GaLa2N3 [C2/c] | G0W0 from r²SCAN (with r²SCAN's spin-orbit coupling added) | computed smallest direct gap from G0W0 with spin-orbit coupling 2.80 eV | computed energy difference between the lowest direct and fundamental quasiparticle gaps (G₀W₀ including spin–orbit coupling) 0.19 eV